| Compound | Case | Theory | Remark | Trap energy E_T − E_V for the +2/0 transition, with respect to the a-La2O3 valence band [eV] |
|---|---|---|---|---|
| an O vacancy near the interface of amorphous La2O3 on amorphous SiO2 | 0.3 Å into the amorphous SiO2 from interface 1, at a site bonded to 2 La + 1 Si | TASK | one site in one model; not converged with the cell's size; the same calculation in HSE06 missed its lab check | 2.12 |